{"formula": "HfZrS2Se2", "sg": "P-3m1", "xc": "HSE06", "computed maximum bandgap in the neighbourhood of the Fermi energy [eV]": 0.889, "computed electronic gap between occupied and empty levels [eV]": 0.889}
{"formula": "GaAlO3", "sg": "Cm", "xc": "PBE", "length of lattice vector a [Å]": 12.22, "unit cell dimension b [Å]": 3.011, "cell length c [Å]": 5.772, "density ρ [g/cm^3]": 4.657, "average nearest-neighbour interatomic distance [Å]": 1.842, "conventional unit cell angle β [deg]": 103.8}
{"formula": "CsCl-type CsI", "case": "(110) surface plane, 19.1 Å thin film", "observed": "bulk CsI (Pm-3m): band gap = 6.2 eV", "xc": "PBEsol", "computed electronic band gap [eV]": 3.5}
{"formula": "HfTiO4", "sg": "P2_1", "case": "(001) surface plane, 15.1 Å thin film", "xc": "PBEsol+U", "remark": "doubtful: it includes the strain energy of another functional's geometry", "surface energy σ [J m-2]": 2.6}
{"formula": "PbCdSe2", "sg": "Pmn2_1", "case": "(100) surface plane, 6.1 Å thin film", "xc": "PBEsol", "surface energy σ [J m-2]": 0.6}
{"formula": "GaAl6BP8", "sg": "P-42m", "xc": "PBE", "computed maximum bandgap in the neighbourhood of the Fermi energy [eV]": 1.284, "computed electronic gap between occupied and empty levels [eV]": 1.284}
{"formula": "β-Si3N4", "sg": "P6_3/m", "case": "(0001) surface plane, 7.3 Å thin film", "observed": "Si3N4 (phase not stated): mean surface energy = 1.8 J/m² (powder, clean, not oxidised)", "xc": "PET-OMat-S (machine-learned potential)", "surface energy σ [J m-2]": 2.7}
{"formula": "C", "sg": "Fmmm", "case": "substitutional P impurity (PC), 1 of 48 replaced", "xc": "PBE+rVV10L", "remark": "doubtful: it includes the strain energy of another functional's geometry", "substitution energy [eV]": 3.5}
{"formula": "BiSbTe3", "sg": "C2/m", "case": "ultrathin sheet, 1L", "xc": "PBE+D3(BJ)", "harmonic average of the effective mass of holes over crystal directions [m_0]": 0.260}
{"formula": "Hg2SeTe", "sg": "R3m", "case": "(11-20) surface plane, 4.5 Å thin film", "xc": "PBE", "ionization potential [eV]": 5.1}
{"formula": "Sc2InN3", "sg": "P-3m1", "case": "(10-10) surface, 8.4 Å film", "xc": "PBE", "computed electronic band gap [eV]": 0.3}
{"formula": "Al6P2Sb3As", "sg": "Cm", "xc": "PBEsol", "computed electronic band gap [eV]": 0.6}